Computed values

Calculations on the reaction C7H18NSi* + H2 → SiMe3(NEt2) + H* at a full inhibitor layer of (diethylamino)trimethylsilane (bound by SiMe3(NEt2) → SiC7H18N* + ½ H2; 1.9 per nm²) on bare Ru(0001) surface (in-plane cell area 1.57 nm²) with optB88-vdW//r2SCAN+rVV10 (remark: r2SCAN+rVV10 missed its lab check on layers' densities and losses; includes a rearrangement of the surface; the adsorbed molecule has a nearly broken bond; the saddle covers only part of the step) yield a barrier height measured from the adsorbed state of 0.12 eV.
With optB88-vdW//r2SCAN+rVV10, we obtain for the reaction Hf(NMe2)4 → HfC8H24N4(H)* (in which the surface's O-H bond parts, with what it took from the surface in brackets; Hf(NMe2)4 = tetrakis(dimethylamido)hafnium) at a full inhibitor layer of 1,2-ethanedithiol (bound by ethanedithiol + OH* → C2H5S2* + H2O; 3.3 per nm²) on OH-terminated amorphous HfO2 (6.7 OH nm⁻²) (in-plane cell area 1.19 nm²) (remark: not checked against measurements; one patch of a glass that a learned potential made; other bonds change too) a reaction energy before product desorption, relative to the separated reactants of -1.50 eV.
With r2SCAN+rVV10, we obtain for a full inhibitor layer of (dimethylamino)dimethyl(3,3,3-trifluoropropyl)silane (bound by SiMe2(C2H4CF3)(NMe2) → SiC7H15NF3* + ½ H2) on bare Mo(110) surface (2.0 molecules per nm² in a 1.54 nm² surface cell) a diameter of the largest gap after removing the most weakly bound molecule of 4.6 angstrom, a fraction of surface area covered by the molecules' vdW spheres of 0.94, a widest opening diameter of 1.2 angstrom and an average adsorbate height above the surface (to the top atom of each molecule) of 6.6 angstrom.
Calculations on the reaction HfCl4 → HfCl3* + Cl* at a full inhibitor layer of aniline (bound by aniline → C6H6N* + H*; 3.6 per nm²), less one molecule per cell, on clean CoSi2(111) whose top three atomic planes are Si, Co and Si, in that order (in-plane cell area 1.10 nm²) with optB88-vdW//r2SCAN+rVV10 (remark: not checked against measurements) yield a reaction energy before product desorption, relative to the separated reactants of -1.22 eV.